[HSE06 hybrid DFT] hexagonal lanthanum sesquioxide in No. 164, vanadium atom occupying a La lattice site, total magnetic moment 0 μB for q = +2 and 1 μB for q = +1 (remark: the host also self-traps holes; such energies were too low in their lab check): vertical emission energy if radiative (hole capture at charge +1) = 1.12 eV, vertical photoionization energy (hole release from charge +2) = 3.93 eV
[HSE06 hybrid DFT] β-Ga2O3 in C2/m, Zn on Ga's site next to interstitial H, on the Ga site with 4 O neighbours at a mean 1.84 Å, net spin 1 μB at charge +1 and 0 μB at charge 0 (remark: such energies were too low in their lab check): vertical emission energy if radiative (electron capture at charge +1) = 2.21 eV
[HISS] c-elemental silicon, Pt–Bi complex (Pt(Si)–Bi(Si)), total magnetic moment 0 μB for q = +1 and 1 μB for q = 0 (remark: the spin is unsure; such values missed their lab check): vertical emission energy if radiative (electron capture at charge +1) = 0.57 eV, vertical photoionization energy (electron release from charge 0) = 1.05 eV, vertical emission energy if radiative (hole capture at charge 0) = 0.37 eV, vertical photoionization energy (hole release from charge +1) = 0.85 eV
[r2SCAN meta-GGA] alpha-aluminum(III) oxide in No. 167, interstitial Ta (Taᵢ), total magnetic moment 1 μB for q = +2 and 2 μB for q = +1 (remark: one charge is never the lowest (negative U); such energies were too low in their lab check): vertical emission energy if radiative (electron capture at charge +2) = 1.66 eV, vertical photoionization energy (electron release from charge +1) = 3.84 eV, vertical emission energy if radiative (hole capture at charge +1) = 3.31 eV, vertical photoionization energy (hole release from charge +2) = 5.49 eV
[HISS] bixbyite diindium trioxide, Mg atom occupying an In lattice site (Mg(In)), at the In site with 6 O neighbors (average distance 2.19 Å), spin moment 1 μB in the 0 charge state and 0 μB in the -1 charge state, with the -1 charge state in a metastable structure (remark: the same atoms are lower as another defect; such values missed their lab check): vertical emission energy if radiative (electron capture at charge 0) = 0.72 eV, vertical photoionization energy (electron release from charge -1) = 3.43 eV
[DD-r2SCAN] bixbyite yttrium sesquioxide, Sn atom occupying an Y lattice site (Sn(Y)), 6-fold O-coordinated Y site, mean distance 2.28 Å, total magnetic moment 0 μB for q = -1 and 1 μB for q = -2 (remark: one charge is never the lowest (negative U); the host also self-traps holes; such values missed their lab check): vertical emission energy if radiative (hole capture at charge -2) = 4.50 eV
[HSE06 hybrid DFT] HfSiO₄ (hafnium(IV) silicate) in No. 141, Si-on-Hf antisite (Si(Hf)), total magnetic moment 1 μB for q = -1 and 0 μB for q = -2 (remark: such energies were too low in their lab check): vertical emission energy if radiative (electron capture at charge -1) = 0.35 eV, vertical photoionization energy (electron release from charge -2) = 3.49 eV, vertical emission energy if radiative (hole capture at charge -2) = 3.76 eV, vertical photoionization energy (hole release from charge -1) = 6.89 eV
[HISS] zinc-blende carborundum, Ru atom occupying a Si lattice site (Ru(Si)), total magnetic moment 1 μB for q = +1 and 0 μB for q = 0 (remark: such values missed their lab check): vertical emission energy if radiative (electron capture at charge +1) = 1.52 eV, vertical photoionization energy (electron release from charge 0) = 2.02 eV, vertical emission energy if radiative (hole capture at charge 0) = 0.74 eV, vertical photoionization energy (hole release from charge +1) = 1.23 eV
[HISS] ZB gallium monoarsenide, vacancy–O complex (V(Ga)–O(As)), total magnetic moment 2 μB for q = 0 and 1 μB for q = -1 (remark: such values missed their lab check): vertical emission energy if radiative (electron capture at charge 0) = 1.08 eV, vertical photoionization energy (electron release from charge -1) = 1.58 eV, vertical emission energy if radiative (hole capture at charge -1) = 0.15 eV, vertical photoionization energy (hole release from charge 0) = 0.64 eV
[HISS] HfO₂ (hafnium(IV) oxide) in No. 29, N atom occupying an O lattice site (N(O)), 4-fold Hf-coordinated O site, mean distance 2.18 Å, total magnetic moment 0 μB for q = +7 and 1 μB for q = +6 (remark: it has rearranged away from the named sites; a lower electronic state was found; one charge is never the lowest (negative U); an unsure charge correction; a lower structure may be missing; such values missed their lab check): vertical emission energy if radiative (electron capture at charge +7) = 0.98 eV, vertical photoionization energy (hole release from charge +7) = 5.99 eV
[r2SCAN meta-GGA] InGaZnO₄ (indium gallium zinc oxide) in No. 10, F–Sn complex (Fᵢ–Sn(Ga)), cation-ordered structure, total magnetic moment 1 μB for q = +1 and 0 μB for q = 0 (remark: one charge would lose its carrier to a band; such energies were too low in their lab check): vertical emission energy if radiative (electron capture at charge +1) = 0.46 eV, vertical photoionization energy (hole release from charge +1) = 1.34 eV
[r2SCAN meta-GGA] zinc-blende SiGe, O–H complex (Oᵢ–Hᵢ), ordered compound, not a random alloy, M_tot(q = +1) = 0 μB, M_tot(q = 0) = 1 μB, q = 0 in a local, not global, energy minimum (remark: one charge is never the lowest (negative U); one charge would lose its carrier to a band; depends on the cell's size; such energies were too low in their lab check): vertical emission energy if radiative (hole capture at charge 0) = 0.77 eV
[DD-r2SCAN] wurtzite aluminium nitride, vacancy–Si complex (V(Al)–Si(Al)), spin magnetic moments of 1 and 0 μB in charge states -1 and -2, respectively, metastable in charge state -1 (remark: such values missed their lab check): vertical emission energy if radiative (electron capture at charge -1) = 2.77 eV, vertical photoionization energy (electron release from charge -2) = 4.50 eV, vertical emission energy if radiative (hole capture at charge -2) = 2.15 eV, vertical photoionization energy (hole release from charge -1) = 3.87 eV
[DD-r2SCAN] monoclinic zirconium(IV) oxide, Se atom occupying an O lattice site (Se(O)), 3-fold Zr-coordinated O site, mean distance 2.09 Å, total magnetic moment 1 μB for q = +3 and 0 μB for q = +2 (remark: it has rearranged away from the named sites; one charge is never the lowest (negative U); such values missed their lab check): vertical emission energy if radiative (electron capture at charge +3) = 3.23 eV, vertical photoionization energy (electron release from charge +2) = 5.28 eV
[r2SCAN meta-GGA] C in Fd-3m, N on C's site next to interstitial H, net spin 1 μB at charge +1 and 0 μB at charge 0 (remark: such energies were too low in their lab check): vertical emission energy if radiative (electron capture at charge +1) = 3.32 eV, vertical photoionization energy (electron release from charge 0) = 4.36 eV, vertical photoionization energy (hole release from charge +1) = 1.04 eV
[DD-r2SCAN] HfZrO4 in Pc, interstitial O, net spin 0 μB at charge +2 and 1 μB at charge +1, in a metastable form at charge +2 (remark: one charge is never the lowest (negative U); such values missed their lab check): vertical emission energy if radiative (electron capture at charge +2) = 1.40 eV
[r2SCAN meta-GGA] MgO (magnesium monoxide) in No. 225, C atom occupying an O lattice site (C(O)), total magnetic moment 0 μB for q = +4 and 1 μB for q = +3 (remark: it has rearranged away from the named sites; one charge is never the lowest (negative U); an unsure charge correction; such energies were too low in their lab check): vertical emission energy if radiative (electron capture at charge +4) = 1.59 eV, vertical photoionization energy (hole release from charge +4) = 4.10 eV
[DD-r2SCAN] rutile titanium(IV) oxide, Au atom occupying a Ti lattice site (Au(Ti)), total magnetic moment 0 μB for q = -1 and 1 μB for q = -2 (remark: depends on the cell's size; a lower state was found; such values missed their lab check): vertical emission energy if radiative (electron capture at charge -1) = 0.22 eV, vertical photoionization energy (electron release from charge -2) = 2.24 eV
[HSE06 hybrid DFT] wurtzite gallium mononitride, vacancy–As complex (V(N)–As(N)), total magnetic moment 1 μB for q = +2 and 0 μB for q = +1 (remark: one charge is never the lowest (negative U); such energies were too low in their lab check): vertical emission energy if radiative (electron capture at charge +2) = 1.98 eV, vertical photoionization energy (hole release from charge +2) = 1.23 eV
[HSE06 hybrid DFT] ZnTe (zinc telluride) in No. 216, Sb atom occupying a Zn lattice site (Sb(Zn)), total magnetic moment 1 μB for q = +2 and 0 μB for q = +1 (remark: such energies were too low in their lab check): vertical emission energy if radiative (electron capture at charge +2) = 1.94 eV, vertical photoionization energy (hole release from charge +2) = 0.31 eV
[r2SCAN meta-GGA] zinc-blende gallium monophosphide, P-site vacancy (V(P)), total magnetic moment 1 μB for q = +2 and 0 μB for q = +1 (remark: one charge is never the lowest (negative U); one charge would lose its carrier to a band; such energies were too low in their lab check): vertical emission energy if radiative (electron capture at charge +2) = 1.49 eV, vertical photoionization energy (hole release from charge +2) = 0.36 eV
[HSE06 hybrid DFT] germanium-I, S–Ga complex (S(Ge)–Ga(Ge)), total magnetic moment 0 μB for q = +1 and 1 μB for q = 0 (remark: depends on the cell's size; such energies were too low in their lab check): vertical emission energy if radiative (electron capture at charge +1) = 0.18 eV, vertical photoionization energy (electron release from charge 0) = 0.24 eV, vertical emission energy if radiative (hole capture at charge 0) = 0.55 eV, vertical photoionization energy (hole release from charge +1) = 0.62 eV
[HISS] rhombohedral perovskite lanthanum aluminium oxide, Mn atom occupying an Al lattice site (Mn(Al)), total magnetic moment 3 μB for q = +1 and 4 μB for q = 0 (remark: a lower electronic state was found; such values missed their lab check): vertical emission energy if radiative (electron capture at charge +1) = 1.87 eV, vertical photoionization energy (electron release from charge 0) = 4.86 eV, vertical emission energy if radiative (hole capture at charge 0) = 1.30 eV, vertical photoionization energy (hole release from charge +1) = 4.29 eV